DFT results

| Crystal | Symmetry | System | Method | Remark | Result |
|---|---|---|---|---|---|
| Nb2Ru7Ta2Ti3 | Pm | neutral Ru monovacancy (site 2 of 7), 28-atom cell, μ_i = μ_i(pure element) | DFT-PBEsol | - | formation enthalpy 2.05 eV |
| Ca2Ni4P3Zn | P-4m2 | neutral P on the Ni site (site 1 of 3), 30-atom cell, μ_i = μ_i(pure element) | DFT-HSE06 | doubtful: it includes the strain energy of another functional's geometry | formation enthalpy 1.58 eV |
| Ag2In2STe3 | C2 | As substituting for S, 1 in 4 | vdW-DF3-opt1 | doubtful: it includes the strain energy of another functional's geometry | substitution energy E_sub 1.40 eV |
| Pt | Fm-3m | substitutional Ir atom, 1/27 substitution | DFT-r2SCAN | - | a-axis length 3.937 Å; average nearest-neighbor distance at the 12-coordinate dopant site 2.770 Å; volume change per atom -0.271 % |
| Ge3NTi5 | P6_3/mcm | N-site S, 1/4 substitution | DFT-PBEsol | doubtful: the average over energy may be far from the value at the Fermi level itself, and can even change the other way | density of states N(E) averaged over approximately E_F ± 0.4 eV 0.585 states/eV per atom |
| AlAs2Ga7Sb6 | Cm | neutral interstitial O, 32-atom cell, μ_i = μ_i(pure element) | DFT (LDA) | doubtful: it includes the strain energy of another functional's geometry | formation enthalpy -2.55 eV |
| Cs2CeBr6 | P-3m1 | - | PBEsol+U | - | calculated band gap 1.63 eV |
| FeRh5Ga4 | P4/mmm | - | PET-OMat-S (machine-learned potential) | - | lowest Γ-point phonon frequency excluding acoustic modes (imaginary reported as negative) 55.74 cm⁻¹ |